| formula | symmetry | system | observed | theory | result |
|---|---|---|---|---|---|
| ZnSiN<sub>2</sub> | P3m1, no. 156 | - | - | SCAN | hole mass (harmonic mean over directions) 0.719 m_e |
| Pb3STe2 | P-3m1 | - | - | GGA-PBEsol | hole mass (harmonic mean over directions) 0.104 m_e; shear modulus (Hill average) 28.10 GPa; Young's modulus (Hill average) 70.80 GPa; elastic constant C11 85.37 GPa; elastic constant C12 25.24 GPa |
| Al4As3P | P-43m | - | - | GGA-PBEsol | hole mass (harmonic mean over directions) 0.257 m_e; shear modulus (Hill average) 40.92 GPa; Young's modulus (Hill average) 104.0 GPa; highest zone-centre vibration of the computed cell 395.0 cm⁻¹; energy of mixing from AlAs and AlP in the F-43m structure 5.043 meV/atom; Poisson's ratio (Hill average) 0.271 |
| GeSiC2 | P-6m2 | -2% uniaxial strain along [1-100] | - | r2SCAN+D3(BJ) | hole mass (harmonic mean over directions) 0.541 m_e; energy relative to the unstrained cell 8.839 meV/atom; uniaxial stress, positive in tension -9.002 GPa |
| ordered Sc<sub>0.5</sub>Al<sub>0.5</sub>N | P4/mmm, no. 123 | +2.4% uniaxial strain along [110] | - | WC | hole mass (harmonic mean over directions) 0.285 m_e |
| AlSb | - | +1.8% shear strain between [001] and [110] | unstrained AlSb (zincblende, F-43m): hole mass = 0.4 m_e (300 K) | mBJ | hole mass (harmonic mean over directions) 0.245 m_e |
| fluorite CdF<sub>2</sub> | - | - | - | LDA | hole mass (harmonic mean over directions) 2.804 m_e |
| zinc-blende ZnS | F-43m, no. 216 | - | hole mass = 0.59 m_e (zincblende, 300 K) | TPSS | hole mass (harmonic mean over directions) 0.378 m_e |